Computed values

With DFT-PBEsol, we obtain for hydrogen atoms inserted at random interstitial positions in W (tungsten) (Im-3m) (concentration of 3.0 per 100 host sites) a r.m.s. atomic displacement √⟨u²⟩ relative to the lattice sites of 0.03 Å, a largest principal strain against the perfect crystal at equal volume (in any cell, uncertain by up to 2 points) of 0.1 % and an average number of tungsten atoms coordinating an interstitial of 4. Calculations on boron atoms randomly occupying nitrogen lattice sites in HfN (hafnium nitride) (Fm-3m) (c = 2.9/100 per lattice site, or 6% relative to N sites only) with DFT-PBEsol yield a r.m.s. atomic displacement √⟨u²⟩ relative to the lattice sites of 0.02 Å and a largest principal strain against the perfect crystal at equal volume (in any cell, uncertain by up to 2 points) of 0.2 %. Calculations on nitrogen atoms inserted at random interstitial positions in TiSi2 (titanium disilicide) (Fddd) (concentration of 6.2 per 100 host sites) with DFT-PBEsol yield a r.m.s. atomic displacement √⟨u²⟩ relative to the lattice sites of 0.16 Å, a largest principal strain against the perfect crystal at equal volume (in any cell, uncertain by up to 2 points) of 2.5 %, an average number of silicon atoms coordinating an interstitial of 2 and an average number of titanium atoms coordinating an interstitial of 1.2. Calculations on randomly placed interstitial N atoms in RhAl (Pm-3m) (11.8 per 100 lattice sites) with DFT-PBEsol (remark: a cell changed shape, which a film might not allow; not fully relaxed) yield a r.m.s. atomic displacement √⟨u²⟩ relative to the lattice sites of 0.26 Å, a largest principal strain against the perfect crystal at equal volume (in any cell, uncertain by up to 2 points) of 5.8 %, an average number of aluminum atoms coordinating an interstitial of 2.8 and an average number of rhodium atoms coordinating an interstitial of 2.5. Calculations on randomly placed Zr vacancies in ZrSi2 (Cmcm) (11.8 per 100 lattice sites, or 35% of the Zr sites) with DFT-PBEsol (remark: many defects may have changed form on relaxing; a cell changed shape, which a film might not allow) yield a r.m.s. atomic displacement √⟨u²⟩ relative to the lattice sites of 0.33 Å and a largest principal strain against the perfect crystal at equal volume (in any cell, uncertain by up to 2 points) of 3.5 %. With DFT-PBEsol, we obtain for germanium atoms randomly occupying silicon lattice sites in NiSi2 (nickel disilicide) (Fm-3m) (c = 2.9/100 per lattice site, or 4% relative to Si sites only) a r.m.s. atomic displacement √⟨u²⟩ relative to the lattice sites of 0.03 Å and a largest principal strain against the perfect crystal at equal volume (in any cell, uncertain by up to 2 points) of 0.5 %. With DFT-PBEsol, we obtain for silicon atoms randomly occupying molybdenum lattice sites in Mo2N (dimolybdenum nitride) (I4_1/amd) (c = 3.1/100 per lattice site, or 5% relative to Mo sites only) (remark: the perfect host distorts too; even the perfect host changes shape in PBEsol, so it may not keep this structure) a r.m.s. atomic displacement √⟨u²⟩ relative to the lattice sites of 0.14 Å and a largest principal strain against the perfect crystal at equal volume (in any cell, uncertain by up to 2 points) of 2.0 %. With DFT-PBEsol, we obtain for aluminum atoms randomly occupying molybdenum lattice sites in AlMo3 (Pm-3n) (c = 12.0/100 per lattice site, or 16% relative to Mo sites only) a r.m.s. atomic displacement √⟨u²⟩ relative to the lattice sites of 0.05 Å and a largest principal strain against the perfect crystal at equal volume (in any cell, uncertain by up to 2 points) of 0.3 %.